* (010) monoclinic Ga4N2PAs surface in Cm, 5.3 Å thick film: r2SCAN meta-GGA calculated E_g^dir 1.381 eV